Calculated properties

| formula | symmetry | case | method | remark | result |
|---|---|---|---|---|---|
| SiGe3 | P-4m2 | +3.6% biaxial strain in the (001) plane, other dimensions held | DFT-PBE | without LO-TO splitting | top optical phonon 353 cm-1 |
| Pt2BeSi | Fm-3m | - | optB88-vdW | - | volume 13.3 Å³/atom |
| NaNbS2 | P6_3/mmc | -3.6% biaxial strain in the (10-10) plane | HSE06@PBE | - | calculated smallest direct gap 1.893 eV |
| Pb2NiVO6 | C2/m | - | PBE+U | - | largest spin moment on one atom 1.780 μB |
| MnFe2 | Fmmm | - | PW91 | - | volume 11.3 Å³/atom |
| Sn2Ge5Si | R3m | -2% biaxial strain in the (0001) plane | MACE-MPA-0 (machine-learned potential) | - | energy relative to the unstrained cell 6.720 meV/atom; mean in-plane stress, positive in tension -2.136 GPa |
| TiNbCo4 | Pmma | +1.6% biaxial strain in the (010) plane | DFT-PBEsol | - | density of states within about 0.4 eV of the Fermi level 1.468 states/eV per atom; spin polarisation near the Fermi level -13.84 %; largest spin moment on one atom 0.579 μB; energy relative to the unstrained cell 7.737 meV/atom; mean in-plane stress, positive in tension 6.360 GPa |
| La2CoNi7Zn2 | P-6m2 | +3% biaxial strain in the (0001) plane, other dimensions held | PET-OMat-S (machine-learned potential) | - | energy relative to the unstrained cell 20.77 meV/atom; mean in-plane stress, positive in tension 6.916 GPa |